Computed values

When triclinic MgGaAlTe3Se [No. 1] is calculated with r²SCAN+rVV10, the Ga 4s electron count per atom (filled states) is 1.1, the centre of gravity of the occupied Ga 4s states with respect to the top of the valence band is -6.72 eV, the Ga 4p electron count per atom (filled states) is 1.9, the Al 3p electron count per atom (filled states) is 1.8, the Te 5s electron count per atom (filled states) is 1.7 and the centre of gravity of the occupied Te 5s states with respect to the top of the valence band is -10.50 eV. When rhombohedral Ag2TeCl6 [No. 148] is calculated with r²SCAN+rVV10, the basal-plane hole effective mass is 2.4 m₀ and the hole effective mass along the c axis is 3.8 m₀. We ran DFT-r2SCAN on TiFe3C [Pm-3m] and found that its Fe–C nearest-neighbor distance is 1.91 Å and its Ti–Fe nearest-neighbor distance is 2.71 Å. When RaZn(CO3)F2 [P63/m] is calculated with DFT-r2SCAN, the basal-plane hole effective mass is 46 m₀ and the hole effective mass along the c axis is 26 m₀. We ran DFT-r2SCAN on monoclinic TlAg2RuF8 [No. 10] and found that its Ru–F nearest-neighbor distance is 1.89 Å, its Ag–F nearest-neighbor distance is 2.26 Å and its Tl–F nearest-neighbor distance is 2.65 Å. When orthorhombic RbCeCuSe3 [No. 63] is calculated with DFT-HSE06, the calculated band-gap energy is 1.64 eV. When tetragonal Pt5GaSi [No. 123] is calculated with DFT-r2SCAN, the modulus of elasticity in shear is 82.8 GPa, the Young modulus is 222 GPa, the Poisson's ratio (μ) is 0.34, the ρ is 16.8 g/cm^3, the B is 232 GPa and the universal anisotropy index A^U is 0.44. When orthorhombic LaRu2IrB2 [No. 65] is calculated with DFT-r2SCAN, the formation energy from the elements is -0.57 eV per atom. When hexagonal Gd(OH)3 is calculated with DFT-r2SCAN, the average spin moment per Gd atom including induced moments is 7 Bohr magnetons. We ran DFT-r2SCAN on cubic CaMgInGa [No. 216] and found that its reflectivity (450 nm) is 48 %, its reflectivity (550 nm) is 79 %, its reflectivity (633 nm) is 84 % and its reflectivity (650 nm) is 85 %. We ran DFT-r2SCAN on hexagonal Nb2MnFe3 [No. 194] and found that its density of states at the Fermi level is 0.76 per eV per atom. We ran DFT-r2SCAN on orthorhombic Y3Pd4Ge4 [No. 71] and found that its Y 4d electron count per atom (filled states) is 2.1, its Y 4d-band center vs. E_F (occupied states) is -2.62 eV, its Pd 4d electron count per atom (filled states) is 9.2, its Pd 4d-band center vs. E_F (occupied states) is -3.53 eV, its Ge 4s electron count per atom (filled states) is 1.4 and its Ge 4s-band center vs. E_F (occupied states) is -9.00 eV. We ran DFT-r2SCAN on orthorhombic MgPtGe2 [No. 63] and found that its wavelength of the reflectance dip is 540 nm and its reflectance at the dip minimum is 53 %. When trigonal Li2Ba3TaO6 [No. 164] is calculated with DFT-r2SCAN, the reflectivity (450 nm) is 11 %, the reflectivity (550 nm) is 10 %, the reflectivity (633 nm) is 9 % and the reflectivity (650 nm) is 9 %. When monoclinic Fe2Ni3Rh4 [No. 12] is calculated with DFT-r2SCAN, the average Bader charge of Fe is 0.56 e, the average Bader charge of Ni is 0.08 e and the average Bader charge of Rh is -0.34 e. We ran r²SCAN+rVV10 on orthorhombic BaTiSe3 [No. 20] and found that its Ba 5p electron count per atom (filled states) is 6.0, its Ba 5p-band center vs. E_F (occupied states) is -13.40 eV, its Ti 3d electron count per atom (filled states) is 2.7, its Ti 3d-band center vs. E_F (occupied states) is -2.78 eV, its Se 4p electron count per atom (filled states) is 4.8 and its Se 4p-band center vs. E_F (occupied states) is -2.66 eV.